Computed values

formula; space group; method; volume [Å³ per atom]
Zn2PI; R3m; PBE+D3(BJ); 25.2
In2Al2P2AsSb; Pm; PET-OMat-S+D3(BJ) (machine-learned potential); 25.5
BaCd2P2; C2/m; r²SCAN; 25.7
BiSbSTe2; R3m; PET-OMat-S+D3(BJ) (machine-learned potential); 29.9
yttrium gallium oxide (YGaO3); R3c; LDA; 11.0
Cd2SeTe; Cm; PET-OMAD-S (machine-learned potential); 31.1
ThCr2Si2-type BaRu2As2; I4/mmm; PET-MAD-S 1.6 (machine-learned potential); 21.5
Hf4CN3; Pm-3m; LDA; 11.3